DFT results

Calculations on orthorhombic FeAlF₅ (space group #71) with r2SCAN+U yield a calculated Eg of 3.83 eV.
Calculations on trigonal Ca₇MnRu₁₆O₄₈ (space group #162) with DFT-r2SCAN yield a ΔHf of -1.60 eV/atom.